Computed values

Crystal & Symmetry & System & Functional & Remark & Result \\
\hline
rearranged amorphous HfO$_2$ with F & - & recoil ejection of HfF from the surface, kick along the outward normal to the group HfF as a whole, which has 2 Hf-O and 3 Hf-F bonds to the surface and whose Hf lies 1.90 Å below the highest atom, 1.19 nm² cell at 0 K & r2SCAN & a learned potential made the glass & average Bader charge on the bonded O neighbours prior to recoil -1.27 e \\
gaseous RhMe & - & name: methylrhodium & binary-encounter-Bethe (BEB) theory on G0W0 levels//ωB97X-D3(BJ) & not checked against measurements; a ground state's spin is unsure & total electron ionization cross section at 8 eV 0.0165 Å²; total electron ionization cross section at 10 eV 0.643 Å²; total electron ionization cross section at 12 eV 1.71 Å²; total electron ionization cross section at 15 eV 3.41 Å²; total electron ionization cross section at 20 eV 5.88 Å²; total electron ionization cross section at 30 eV 8.86 Å² \\
monoclinic ZrO$_2$ & P2$_1$/c & Cl–Ga complex (ClO–GaZr), charge +1, spin 1/2, on the O site with 3 Zr at a mean 2.09 Å, about C1 symmetry, nucleus: Zr with 7 O at 2.06 to 2.37 Å, 2.11 Å from the atom with the most spin & HSE06 & this charge is never the stable one; the isotropic part is numerically unsure by about 3 MHz; the isotropic part lacks core polarization & ⁹¹Zr isotropic hyperfine coupling constant 10.1 MHz \\
a 4-atom Ag cluster on bare RuO2(110) & - & lowest flat-lying form & PBEsol & the slab's magnetism may be an artefact & minimum Ag-Ag interatomic distance in the cluster 2.58 Å; d$_{min}$(O_surf) 2.17 Å; Bader net charge on the supported cluster (positive = electron-deficient) 1.04 e; net spin magnetisation of the cluster by Hirshfeld partitioning 0.0 μ_B; adhesion energy relative to the free cluster frozen in its supported geometry (positive = bound) 4.98 eV \\
tetragonal rutile SnO$_2$ & - & Sn-site Cr (CrSn), net spin 2 μB at charge +2 and 1 μB at charge +1 & HISS & the spin is unsure; such values missed their lab check & reorganisation energy λ for q = +2, starting at the q = +1 equilibrium geometry 1.32 eV; dimensionless Huang–Rhys coupling constant S for the defect relaxing in charge state +2 from its charge +1 geometry 41; energy of the effective phonon mode at charge +2, 1D configuration coordinate for the +2/+1 transition 27 meV; reorganisation energy λ for q = +1, starting at the q = +2 equilibrium geometry 1.34 eV; dimensionless Huang–Rhys coupling constant S for the defect relaxing in charge state +1 from its charge +2 geometry 40; energy of the effective phonon mode at charge +1, 1D configuration coordinate for the +2/+1 transition 29 meV \\
Int-1 of uncatalysed aqueous hydrolysis of Si–Ge in the SiGe model cluster Si(OH)$_3$–Ge(SiH$_3$)$_3$ & - & 3 further explicit waters, in pure water, associative path; at this point: adduct & ωB97M-V/SMD//B3LYP-D4 & - & Wiberg bond index of the Si–Ge bond to the leaving group 0.82; IAO charge on the central Si atom 1.59 e; leaving-germanium IAO charge -0.38 e \\
diamond(111), with one H on each top C atom, after replacing 4.6 H per nm² by F & - & removal of one surface atom as CF(g), 0.88 nm² cell & HSE06//r2SCAN+rVV10 & not checked against measurements; an upper bound & E$_{rem}$, lowest value among the sites found, any ligands sourced from the surface 10.07 eV \\
wurtzite AlN & P6$_3$mc & Ge–vacancy complex (GeAl–VAl), charge -1, spin 1/2, about Cs symmetry, nucleus: N with 4 Al at 1.89 to 1.91 Å, 2.87 Å from the atom with the most spin & PBEsol on HSE06 geometries & - & isotropic ¹⁴N hfcc 3.14 MHz; axial part b of the ¹⁴N hyperfine interaction (A∥ = a$_{iso}$ + 2b) 2.11 MHz; quadrupolar coupling constant C$_Q$ for nitrogen-14 0.11 MHz; net spin within the atom's Voronoi cell 0.039 electrons \\